{"formula": "Ru(0001), with a quarter layer of O in hcp hollows (2×2)", "case": "C atom (in C6H18N3Sn; bonded to 3 H and N; C-N 1.47 Å; one of 5 alike) of reacted Sn(NMe2)4 (split into C6H18N3Sn (on Ru) and C2H6N (on Ru)), coverage 0.99 per nm²", "xc": "r²SCAN+rVV10", "remark": "other products may be lower", "shortest bond length C-H [Å]": 1.09, "longest bond length C-H [Å]": 1.10, "height above the adsorbate-free surface's top heavy atom [Å]": 1.8}
{"formula": "bare Mo(110) slab", "case": "C atom (bonded to 2 H, C and Ga) of intact adsorbed GaEt3, coverage 0.89 per nm²", "xc": "r²SCAN+rVV10", "remark": "at best metastable, as a reacted form is lower", "shortest bond length C-H [Å]": 1.09, "longest bond length C-H [Å]": 1.13, "bond length C-C [Å]": 1.53, "bond length C-Ga [Å]": 2.01, "height above the adsorbate-free surface's top heavy atom [Å]": 2.8}
{"formula": "(101) face of alpha-cristobalite SiO2 carrying 4.9 hydroxyls per square nanometre as single silanols", "case": "C atom (in C9H16HfN2; bonded to 3 H and N; one of 3 alike) of the adsorbed product of the step O-Hf(C5H5)(NMe2)2* + H → O-Hf(C5H5)(NMe2)(NMeCH2)* + H2 (earlier: HfCp(NMe2)3 binds at O-H and loses NMe2 as HNMe2), coverage 0.61 per nm²", "xc": "r²SCAN+rVV10", "remark": "the product may have lower forms", "shortest bond length C-H [Å]": 1.09, "longest bond length C-H [Å]": 1.10, "bond length C-N [Å]": 1.46, "height above the adsorbate-free surface's top heavy atom [Å]": 3.1}
{"formula": "hydroxylated monoclinic HfO2(-111), with 2.3 terminal OH and 2.3 bridging OH per nm²", "case": "C atom (bonded to 3 H and N; one of 3 alike) of intact adsorbed Hf(NEtMe)4, coverage 0.76 per nm²", "xc": "r²SCAN+rVV10", "shortest bond length C-H [Å]": 1.08, "longest bond length C-H [Å]": 1.10, "bond length C-N [Å]": 1.46, "height above the adsorbate-free surface's top heavy atom [Å]": 3.9}